DFT results

compound & case & functional & remark & E$_{ads}$ before reaction (negative = bound) [eV] & ΔE$_{rxn}$ (separated reactants → separated products) [eV] & E(adsorbed products before desorption) − E(separated reactants) [eV] & desorption energy of the gaseous byproduct [eV] \\
\hline
hydroxylated α-cristobalite SiO$_2$(101) (single silanols, 4.9 OH/nm²) & reaction O-AlH2(NMe3)* + NH3 → O-AlH(NH2)(NMe3)* + H2 (co-reactant's ligand exchange; following O-H* + AlH3(NMe3) → O-AlH2(NMe3)* + H2; the grafted Al is bonded to one O of the surface), in-plane supercell area of 1.63 nm² & rev-vdW-DF2//r²SCAN+rVV10 & not checked against measurements & -0.68 & -0.94 & -1.01 & 0.08 \\